DFT results

Q: What does LAK ΔSCF on r2SCAN geometries give for a Si atom (bonded to 3 O at 1.63 to 1.67 Å and 1 Si at 2.49 Å; 1.3 Å from the defect's centre; 4.4 Å into the amorphous SiO2 from the electrode's outer plane) at an O vacancy (3.8 Å into the amorphous SiO2 from the electrode's outer plane) in a stack of Ru(0001)–amorphous SiO2–Ru(0001) junction with O added at an areal density of 1.1 nm⁻² (remark: atoms' shifts narrowly missed their lab check; one small model of the interface; the shift's zero is unsure by a few tenths of an eV; the frozen core made Si's shifts 12% too large in test molecules)?
A: The Si 2p core-level shift relative to the mean binding energy 3 to 5.5 Å from the metal in defect-free amorphous SiO2 is -1.05 eV.